Simulation summary

r2SCAN shifted to the HSE06 gap predicts that RuSbAs (space group Pmn21) has a refractive index at long wavelengths of 4.37, an electronic permittivity of 19.1, a refractive index at 589 nm of 4.77, a birefringence at long wavelengths of 0.619, a birefringence at 589 nm of 0.434 and an onset of direct absorption at 1 per μm of 1.21 eV.
r2SCAN predicts that Y2PtGa8 (space group P4/mmm, tetragonal) has a reflectance (450 nm) of 66 %, a reflectance (550 nm) of 63 %, a reflectance (633 nm) of 63 % and a reflectance (650 nm) of 64 %.